Computed values

Ba4ZnIn2 (I4/mmm) by r2SCAN => Zn quadrupolar coupling constant CQ (absolute value) 5.74 MHz, highest-frequency Zn NQR line 1.72 MHz, Vzz(In) -8.73 ×10²¹ V/m², electric field gradient asymmetry η at the indium nucleus 0.95, In quadrupolar coupling constant CQ (absolute value) 163 MHz, highest-frequency In NQR line 25.1 MHz